Simulation summary

Calculations on the band of the Ge-O stretch of O bonded to Ge and Hf (mixed with the Hf-O stretch of O bonded to Ge and Hf; one mode per cell) at the reacting site after the step O-H* + Hf(NEtMe)4 → O-Hf(NEtMe)3* + HNEtMe on Ge(100)-(2×1), with one OH and one H on each dimer, and every OH on the same side of the row (1.3 nm² cell) with rev-vdW-DF2 (remark: the product may have lower forms) yield a harmonic wavenumber of 817 cm-1.
With r2SCAN+rVV10, we obtain for the removal of one surface atom as SiF4(g) on F-containing amorphous SiO2 (restructured, HF uptake of 4.1 molecules nm⁻²) (surface area of 1.45 nm² per cell) (remark: not checked against measurements; a rebuilt layer, which a real surface needn't reach; an upper bound; one patch of a glass that a learned potential made) a removal energy (at the easiest site found, with any ligands taken from the surface) of 0.97 eV.
Calculations on the ligand-exchange channel of the gas-phase Co(CH2CHCH2)(CO)3 + SiH3N(CH3)2 reaction leading to Co(N(CH3)2)(CO)3 + SiH3CH2CHCH2 with ωB97X-D3(BJ) yield an activation entropy at 298 K and 1 bar (from separated reactants, triplet path) of -163.9 J/(mol K) and a zero-point contribution to the activation enthalpy (from separated reactants, triplet path) of -6.9 kJ/mol.
Calculations on the splitting of surface-bound HCl into adsorbed chlorine and hydrogen atoms on Ir(111) with harmonic transition-state theory on RPBE//rev-vdW-DF2 yield a log10 of the backward rate constant in s⁻¹ (300 °C, per site at unit coverages) of 4.8 and a log10 of the reaction probability per collision from the gas (300 °C) of -4.4.
Calculations on the gas-phase ion-pair formation e⁻ + AlH2(OSiMe3) → AlH(OSiMe3)⁺ (rearranged) + H⁻ + e⁻ with r2SCAN-D4//ωB97X-D3(BJ) (remark: not checked against measurements) yield a thermochemical threshold energy at 0 K of 9.21 eV.
With r2SCAN+rVV10//rev-vdW-DF2, we obtain for an atomic Cl adlayer on Mo/N-terminated β-Mo2N(001) (in-plane cell area 1.08 nm²) (remark: not checked against measurements) a mean formation energy per adsorbate (0.9 per nm², against Cl2(g)) of -3.09 eV, a mean formation energy per adsorbate (3.7 per nm², against Cl2(g)) of -3.08 eV, a mean formation energy per adsorbate (5.6 per nm², against Cl2(g)) of -3.05 eV, a mean formation energy per adsorbate (6.5 per nm², against Cl2(g)) of -2.93 eV, a mean formation energy per adsorbate (7.4 per nm², against Cl2(g)) of -2.80 eV and a mean formation energy per adsorbate (9.3 per nm², against Cl2(g)) of -2.58 eV.
Calculations on the recoil ejection of H from the surface of Si(111), with one OH on each top Si atom (H atom 0.01 Å below the topmost atom, with 1 H-O bond to the surface, 5.394 eV recoil along the outward surface normal, 1.15 nm² cell, 0 K, single trajectory) with r2SCAN molecular dynamics yield a rise of the H (at 1.76 fs) of 0.53 Å, a rise of the H (at 4.14 fs) of 1.02 Å, a rise of the H (at 9.08 fs) of 1.50 Å and a rise of the H (at 16.5 fs) of 2.02 Å.
Calculations on amorphous In2O3 containing an H_i defect (180-atom supercell, sample 1, E_F at the CBM, referenced to ½H2) with DD-PBE0 (remark: a learned potential made the glass; not checked against measurements) yield a formation energy at the most stable site (charge +1) of -1.34 eV and a formation energy at the most stable site (charge -1, counting only the hydride at -1) of 1.08 eV.
Calculations on a kink on the close-packed B-type step (triangular microfacet) on the (111) surface of Cu (copper) (Fm-3m) (averaged over copper atoms having 9 neighbors within a 3.03 Å radius, from high-index (13 15 7) without reconstruction, 8.8 Å between kinks, terraces of width 7.3 Å) with PBEsol yield an outward displacement from the bulk site (normal to the vicinal surface) of -0.02 Å, a mean change in its bond lengths from the bulk of -0.7 % and a centre of its occupied d states (relative to the Fermi level) of -2.58 eV.
Calculations on an O atom (bonded to 1 In, 1 Ga and 1 Zn; 3.09 Å from the defect) at an O vacancy holding one H (charge +1; as H on metal; the missing O was bonded to 2 In and 2 Zn; nearest metals Zn at 1.9 Å, In at 2.0 Å, In at 2.4 Å, Zn at 2.5 Å and Zn at 3.8 Å) in am-InGaZnO4 with r2SCAN (remark: not checked against measurements; a learned potential made the glass; without the cell's charged background, about 0.2 eV higher per unit of positive charge; with the core hole its sign may differ) yield an initial-state O 1s binding-energy shift (relative to its element's mean in the defect-free film) of -0.14 eV and an initial-state O 1s binding-energy shift (relative to the same atom without the defect) of 0.19 eV.
With r2SCAN+rVV10, we obtain for Cr(CO)6 adsorbed at the bare (0001) face of α-Al2O3 (associative (non-dissociative) adsorption at 0.73 nm⁻²) a shortest bond from adsorbate O to surface Al of 2.12 Å and a largest change in Cr-C bond length on adsorption of -0.027 Å.
Calculations on gaseous ZrF3(NMe2) (name: (dimethylamido)trifluorozirconium) with ωB97M-V//ωB97X-D3(BJ) yield a change in the cation's energy on relaxing from the neutral's geometry of -0.61 eV.